DFT-LDA predicts that TiO$_2$:Zr (rutile, 1 Zr_Ti in 8 f.u.) (monodomain P1 film, (101) orientation, epitaxially clamped to MoO$_2$, axes of the rutile aristotype, constant-strain response at 0 K) (remark: the same calculation in r2SCAN+rVV10 missed its lab check; for one orientation of the dopants; the cell is polar, so this may be a frozen ferroelectric's response; undoped rutile TiO2 comes out much too soft) has a mean zero-frequency dielectric permittivity ε(0) of 168, a static dielectric constant perpendicular to the film of 139, a static κ along the a axis of 141, a total (electronic + ionic) dielectric constant along b of 173 and a zero-frequency relative permittivity for E ∥ c of 191. r2SCAN ΔSCF on r2SCAN+rVV10 geometries predicts that a surface Mo atom (bonded to H and 10 Mo, and to C of the adsorbate; level with the adsorbate-free surface's top heavy atom; one of 2 alike) beside the adsorbed product of the step C5H5* → C5H4* + H* (earlier: Cp is adsorbed alone) on adsorbate-free Mo (110) facet (adsorbate coverage of 0.89 per nm²) (remark: its lab check passed, but had no case like this; the product may have lower forms) has an E$_B$(Mo 3d5/2) (E$_F$ = 0, calibrated to one experimental line) of 227.60 eV, a Mo 3d5/2 binding energy shift relative to the substrate peak of -0.30 eV, a Mo 3d5/2 initial-state shift vs. the substrate line of -0.17 eV and a core-hole screening contribution to the Mo 3d5/2 BE shift relative to the substrate signal of -0.13 eV. PBEsol ΔSCF on r2SCAN+rVV10 geometries predicts that an I atom (bonded to Si, and to Ga of the surface) of intact adsorbed SiH2I2 on bare a-InGaZnO$_4$ (adsorbate coverage of 0.86 per nm²) (remark: not checked against measurements; one small patch, and a learned potential made the glass; at best metastable, as a reacted form is lower) has a ΔBE(I 3d5/2) vs. I bonded to Si in SiH$_2$I$_2$(g) of -1.16 eV. ωB97M-V/SMD//B3LYP-D4 predicts that the aq. reaction producing SiF$_3$(NH$_2$) + Si(OH)$_4$ from NH$_3$ + Si(OH)$_3$(OSiF$_3$) (pure water as a continuum only, non-dissociated solutes at 1 mol/L) (remark: checked against only a few measurements) has a free-energy change ΔG from reactants to products at 25 °C of 30.4 kJ mol⁻¹ and a ΔE$_{rxn}$ (electronic) of 39.9 kJ mol⁻¹. LAK on r2SCAN geometries predicts that an O vacancy (charge +1; the missing O was bonded to 3 Ga; nearest metals Ga at 1.5 Å, Ga at 1.9 Å, Ga at 2.2 Å, Ga at 3.2 Å and Ga at 3.6 Å) in amorphous gallium zinc oxide with an atomic Ga:Zn ratio of 5:1 (remark: not checked against measurements; a learned potential made the glass; this form is never the stable one in HSE06) has a standard deviation of the complete electron paramagnetic resonance line shape from hyperfine coupling to indium, gallium and hydrogen nuclei of 70.7 mT, a root-mean-square width of the entire electron spin resonance spectrum arising from indium, gallium and hydrogen hyperfine interactions (neglecting the nucleus that broadens it most) of 37.2 mT and a spin-density participation ratio normalised to a cell of about 170 atoms of 0.046. PBE0-D3(BJ)//ωB97X-D3(BJ) gives the gas-phase dissociative electron attachment e⁻ + HfCpH2 → HfCpH + H⁻ (remark: not checked against measurements; a ground state's spin is unsure; a structure keeps a stray imaginary mode) a thermochemical onset at 0 K of 2.47 eV. ωB97M-V//r2SCAN+rVV10 gives N$_2$ on pristine cubic (bixbyite) Y$_2$O$_3$(111) (not dissociated, surface concentration 0.52E14 cm-2) a binding energy to the surface (negative if bound) of -0.28 eV. transition-state theory on r2SCAN+rVV10 predicts that the reaction HfCp(NMe2)3 → C11H22HfN3* + H* (by C-H scission; HfCp(NMe2)3 = (cyclopentadienyl)tris(dimethylamido)hafnium) at a full inhibitor layer of butanethiol (bound by BuSH → C4H9S* + ½ H2; 5.7 per nm²) on bare (0001) face of ruthenium (at a gas pressure of 10 Pa, in a 1.57 nm² simulation cell) (remark: not checked against measurements; a surface atom is drawn up, over an unknown barrier; from a constrained structure, not a true saddle; the final products' energy is unknown; the inhibitors move aside, over an unknown barrier; with estimated vibrations) has a common logarithm of the net per-site reaction rate in s⁻¹ at 150 °C, competition from other reactions ignored of -69.4, a common logarithm of the net per-site reaction rate in s⁻¹ at 250 °C, competition from other reactions ignored of -57.5 and a common logarithm of the net per-site reaction rate in s⁻¹ at 350 °C, competition from other reactions ignored of -49.3.